[HSE] alpha-FeF₃, (112̄0) facet, top layer 2 F, then F, from the bulk band edges: electron affinity (EA) = 6.69 eV
[r2SCAN+rVV10 with HSE06 band edges] Hg₃ZnS₄ (space group P4̄3m, No. 215), Al_Zn, defect formation energy minimized over growth conditions: formation energy at the VBM for charge state +1 = -1.03 eV, formation energy at the VBM for charge state 0 = 0.01 eV
[r2SCAN with HSE06 band edges] Ag₄HgGe₂S₇ (space group Cc, No. 9), Co_Ge, at (0.35, 0.33, 0.78), Wyckoff 4a: ε(−/2−) − Ev = 1.12 eV, Ec − ε(−/2−) = 0.51 eV
[r2SCAN with HSE06 band edges] K2SrP4O12 (space group I-4), interstitial H, in the growth that favours it most: formation energy at the VBM for charge state +1 = -2.41 eV, formation energy at the VBM for charge state -1 = 6.22 eV